BaSi$_2$ (barium silicide) in C2/m, (010) facet, 8.3 Å film
functional: r²SCAN
work function: 3.49 eV

IrCo$_5$Ni in I4mm, (100) facet, 3.8 Å film
functional: HSE06
work function: 4.24 eV